We ran r2SCAN+rVV10 on Fr₂Te (Fm3̄m, #225) and found that its D_calc is 5.23 g cm⁻³ and its E_hull (compound itself excluded from the hull) is 24 meV atom⁻¹.
When Ni3SnO5 (C2/c) is calculated with r2SCAN+U+rVV10, the D_calc is 6.54 g cm⁻³ and the E_hull (compound itself excluded from the hull) is 92 meV atom⁻¹.
We ran r2SCAN+U+rVV10 on SnVO2 (Pnnm) and found that its D_calc is 6.19 g cm⁻³ and its electronic density of states at the Fermi level N(E_F) is 0.113 per eV per atom.
We ran r2SCAN on SrLa₂ZnO₅ (Ccce, #68) and found that its D_calc is 6.24 g cm⁻³, its E_hull (compound itself excluded from the hull) is 34 meV atom⁻¹ and its cohesive energy is 5.86 eV per atom.
We ran r2SCAN on Co₃Ni₄Cu (P4/mmm, #123) and found that its D_calc is 9.22 g cm⁻³, its E_hull (compound itself excluded from the hull) is 26 meV atom⁻¹, its cohesive energy is 4.58 eV per atom and its electronic density of states at the Fermi level N(E_F) is 0.72 per eV per atom.
When TaW₂N₅ (P2₁/c, #14) is calculated with r2SCAN, the D_calc is 11.98 g cm⁻³, the E_hull (compound itself excluded from the hull) is 40 meV atom⁻¹ and the cohesive energy is 6.72 eV per atom.
When CaZrO₃ (R3c, #161) is calculated with r2SCAN, the D_calc is 4.50 g cm⁻³ and the cohesive energy is 6.84 eV per atom. In experiments on CaZrO3 (perovskite type, Pnma), the density is 4.621 g/cm³ (X-ray cell volume).
We ran PBEsol on Sr₂CoRh (R3m, #160) and found that its D_calc is 4.76 g cm⁻³, its E_hull (compound itself excluded from the hull) is 90 meV atom⁻¹ and its electronic density of states at the Fermi level N(E_F) is 0.99 per eV per atom.
When CaMnO₂ (Amm2, #38) is calculated with r2SCAN, the D_calc is 4.29 g cm⁻³ and the cohesive energy is 5.25 eV per atom.
When SrCeMnCrO₆ (Pc, #7) is calculated with r2SCAN+U, the D_calc is 6.10 g cm⁻³.
We ran r2SCAN on AgPdF₃ (R3̄c, #167) and found that its D_calc is 6.48 g cm⁻³, its E_hull (compound itself excluded from the hull) is 3 meV atom⁻¹ and its cohesive energy is 3.23 eV per atom.
When NiCo₃S₄ (P3̄m1, #164) is calculated with r2SCAN+rVV10, the D_calc is 5.71 g cm⁻³, the cohesive energy is 4.43 eV per atom and the electronic density of states at the Fermi level N(E_F) is 0.385 per eV per atom.
We ran r2SCAN on NbPdZn₂ (P4mm, #99) and found that its D_calc is 9.15 g cm⁻³, its E_hull (compound itself excluded from the hull) is 57 meV atom⁻¹, its cohesive energy is 3.70 eV per atom and its electronic density of states at the Fermi level N(E_F) is 0.38 per eV per atom.
When CsNi₃S₄ (P6/mmm, #191) is calculated with r2SCAN, the D_calc is 3.87 g cm⁻³.
We ran r2SCAN on Cu₂PtSi (C2/c, #15) and found that its D_calc is 11.33 g cm⁻³, its E_hull (compound itself excluded from the hull) is 5 meV atom⁻¹, its cohesive energy is 4.87 eV per atom and its electronic density of states at the Fermi level N(E_F) is 0.27 per eV per atom.
When BiAl3Te6 (P622) is calculated with r2SCAN+rVV10, the D_calc is 4.01 g cm⁻³, the E_hull (compound itself excluded from the hull) is 52 meV atom⁻¹ and the cohesive energy is 3.29 eV per atom.